Within r2SCAN, the (100) surface of BaAu2BiSb (P4/nmm) (9.9 Å film) is found to have a density of states within about 0.2 eV of the Fermi level of 0.339 states/eV per atom.
Within r2SCAN, SrIn$_{2}$Bi (Pmmn) is found to have a density of states within about 0.2 eV of the Fermi level of 0.312 states/eV per atom.
a (110)-oriented HfTi$_{3}$Pd$_{2}$ surface (P4mm) (8.8 Å slab) was studied in r²SCAN+rVV10, where its density of states within about 0.2 eV of the Fermi level equals 1.094 states/eV per atom.
a (110)-oriented half-Heusler MgPdSb surface (F-43m) (15.5 Å slab) was studied in HISS (remark: doubtful), where its density of states within about 0.2 eV of the Fermi level equals 0.338 states/eV per atom.